Computed values

Compound & Space group & System & Method & Remark & E$_{vac}$ − E$_{CBM}$ [eV] \\
\hline
Rb$_2$PdSSe(100) surface & Imm2 & film 7.4 angstroms in thickness & mBEEF & - & 2.22 \\
BaSn$_2$O$_3$(001) surface & Imma & film 10.3 angstroms in thickness & r2SCAN & - & 3.14 \\
RbAuSeS2 & C2/c & (100) surface, 9.1 Å film & rev-vdW-DF2 & doubtful: the cells may differ in a second way, such as a distortion that only some of them made, so their differences needn't come from the stated change & 3.38 \\
HgZnSeTe & Pmn21 & (110) surface, 7.7 Å film & r2SCAN & - & 4.09 \\
MoTe$_2$ & - & 2D sheet & MS0 & - & 3.74 \\
SnSe$_5$ & C2/m & 2D sheet, layer number N = 1 & r2SCAN & - & 5.14 \\
W2S3Te & P2/m & sheet, 3 layers & TASK & doubtful & 3.04 \\
Rb2AuCuTe2 & C2/m & (010) surface, 8.1 Å film & revTPSS & - & 3.01 \\
Ga$_2$GeS(110) surface & I-42d & film 15.8 angstroms in thickness & OFR2 & - & 3.89 \\
YbF$_3$ & - & film, in (010) orientation,, ~10 Å thick & r2SCAN & 4f levels left out & 1.88 \\
CdZn$_2$SeTe$_2$(100) surface & I-4m2 & film 4.3 angstroms in thickness & HSEsol & - & 3.23 \\
MgGeN2 & I-42d & (110) surface, 10.0 Å film & rMS-RPBEl & - & 2.99 \\
ordered In$_{0.8}$Ga$_{0.2}$P(100) surface & I-4m2 & film 6.1 angstroms in thickness & vdW-DF2 & - & 4.90 \\
BiAlO$_3$(100) surface & Pnma & film 5.4 angstroms in thickness & BEEF-vdW & - & 2.46 \\
CaTiN$_2$(100) surface & Pmmn & film 7.2 angstroms in thickness & PBEsol & - & 2.19 \\
MgCuP(10-10) surface & P6$_3$mc & film 6.8 angstroms in thickness & PBEsol & - & 4.35 \\
LaTiO$_3$(001) surface & C2/m & film 11.7 angstroms in thickness & OFR2 & - & 2.57 \\
CeSiO4 & I41/amd & (110) surface, 4.9 Å film & HSEsol & - & 5.00 \\
HfTeH$_2$(11-20) surface & R3m & film 8.9 angstroms in thickness & PBEsol & - & 3.88 \\
In2PAs & Pmn21 & (110) surface, 8.2 Å film & PBEsol & - & 4.11 \\
ScAgF$_4$(110) surface & P2$_1$/c & film 9.7 angstroms in thickness & r2SCAN+D3(BJ) & - & 4.05 \\
AgZnInSe$_3$(010) surface & Cm & film 8.3 angstroms in thickness & optB88-vdW & - & 4.57 \\
ordered TlBr$_{0.8}$I$_{0.2}$(110) surface & I4/mmm & film 6.6 angstroms in thickness & r2SCAN & - & 2.27 \\
SiAsS & P-1 & 2D sheet, layer number N = 1 & HSE06+D3 & - & 3.55 \\